Calculated properties

orthorhombic ZrPdAgAu in Pmn21 was studied in DFT (r2SCAN), where its G-modulus equals 44 GPa and its Young's modulus of elasticity equals 120 GPa.
The (14-50) surface of Zr3WOs3 in R-3 was studied in DFT (r2SCAN), where its workfunction equals 4.4 eV.
ScWC2 in Fd-3m was studied in DFT (r2SCAN), where its heat of formation equals -0.5 eV per atom.
Within r2SCAN+rVV10, trigonal Ti15S28 in P-3 is found to have a net spin moment of 0.0 μB/atom.